DFT results

Crystal & Case & Method & Ag–N(amine) Wiberg bond index & Smallest Ag–O(water) Wiberg bond index (WBI) & Greatest Ag–O_w Wiberg index among the water ligands \\
\hline
neutral complex [Ag(C2H4NO2)(H2O)3] in water & distorted seesaw, singlet, ligand bound by 1 amine N; ligand, in any protonation state: glycinate & ωB97M-V/SMD//B3LYP-D4 with no outer waters & 0.27 & 0.04 & 0.15 \\